When a surface F atom (bonded to Al; level with the adsorbate-free surface's top heavy atom; one of 3 alike) beside intact adsorbed EtOH on AlN(0001), with three F for every four top Al atoms (coverage 1.00 per nm²) is calculated with r²SCAN+rVV10 (remark: the slab has an unscreened polarization field; a bond of the surface opens), the F-Al bond distance is 1.67 Å.